Computed values

Formula	Space group	System	Theory	Remark	Result	experimental value
W4S5Se3	Pm	Pm order with 54% unlike pairs	r2SCAN0	-	computed electronic band gap 2.15 eV	-
CsHf2P2	I4/mmm	-	PET-OMat-S (machine-learned potential)	-	cell volume per atom 30.7 Å³ per atom	-
MoAsI	R3m	+1% uniaxial strain along [1-100]	PBE+D3(BJ)	-	average strain perpendicular to the loading direction -0.215 %	-
calcium metaplumbate (CaPbO3)	I4/mcm	-	MACE-MPA-0 (machine-learned potential)	-	cell volume per atom 14.5 Å³ per atom	-
ScIn2GaO6	R3	-	DFT-PBE	doubtful: it includes the strain energy of another functional's geometry	formation energy from the elements -2.02 eV atom⁻¹	-
GeSb2Se4	R3m	-	DFT (LDA)	doubtful: the gap is so narrow that the bands may be inverted	me* 0.17 m₀	-
Pt2Pd3Ge2V3	P3m1	-	optB86b-vdW	-	computed electronic band gap 0.00 eV	-
LiSr2Ge3	Pnnm	-3% uniaxial strain along [010], other dimensions held	MACE-MPA-0 (machine-learned potential)	-	E_strain 5.665 meV/atom; σ_uniaxial (tensile > 0) -2.481 GPa	-
Ga2PN	R3m	-	DFT-r2SCAN	-	mean density of states in a window of roughly ±0.2 eV centred on EF 0.064 states/eV per atom	-
akimotoite (magnesium metasilicate)	-	-	DFT-r2SCAN	doubtful: it includes the strain energy of another functional's geometry	formation energy from the elements -3.01 eV atom⁻¹	formation enthalpy = -1509 kJ/mol (akimotoite, 298 K)
silicon dicarbide (SiC2)	P-3m1	+1% biaxial strain in the (0001) plane, other dimensions held	optB86b-vdW	-	computed lowest direct band-gap energy E_dir 2.198 eV	-
AuBiCl4	Cmmm	at 3 GPa	HSE06@PBE	-	computed electronic band gap 2.02 eV	-
InGaAs2	Amm2	-	DFT-PBE	-	G_VRH 30.83 GPa; Young's modulus (Voigt–Reuss–Hill average) 77.56 GPa; Hill-averaged Poisson ratio 0.258; empirically estimated Vickers hardness 4.656 GPa; longitudinal sound velocity vl (polycrystalline) 4.251 km/s; polycrystalline shear wave velocity 2.429 km/s	-
ZrTi3CrN5	I4mm	-	DFT-PBE	-	net spin moment 0.23 Bohr magnetons per atom	-
CdZn5O6	P3m1	+1% biaxial strain in the (0001) plane, other dimensions held	HSE06@PBE	-	computed electronic band gap 1.71 eV	-
niobium dioxide (NbO2)	Pa-3	on the lattice of RuO2	DFT (LDA)	-	mean distance to the closest neighbouring atom 1.957 Å; average distance from the Nb site to its 6 nearest neighbors 1.957 Å	-
Hg2Mg4Se5Te	P3m1	-	SevenNet-l3i5 (machine-learned potential)	-	formation energy from the elements -0.85 eV atom⁻¹	-
Al2NCl	P3m1	on the lattice of Ga2NCl	DFT-r2SCAN	doubtful	mean density of states in a window of roughly ±0.4 eV centred on EF 0.095 states/eV per atom	-
VWSe4	-	two-dimensional structure, on the lattice of NbWSe4	DFT-PBEsol	-	electron work function 5.44 eV	-
GeBi2Te4	-	two-dimensional structure, +0.8% uniaxial strain in its plane, at right angles to a shortest lattice vector	PW91	-	ionization energy 5.06 eV	-
HfZr2TiO8	C222	+0.8% uniaxial strain along [001]	DFT-PBEsol	without LO-TO splitting	top zone-centre optical mode 806 cm⁻¹	-
WNbC	R3m	on the lattice of WMoC	DFT-PBEsol	-	mean distance to the closest neighbouring atom 2.097 Å; average distance from the Nb site to its 3 nearest neighbors 2.129 Å	-
Eu4Au9Cd13	P-6m2	-	PBE+U	-	net spin moment 1.10 Bohr magnetons per atom	-
SnPtSe4	-	sheet, -1% biaxial strain in its plane	PET-MAD-S 1.6 (machine-learned potential)	without LO-TO splitting	top zone-centre optical mode 224 cm⁻¹	-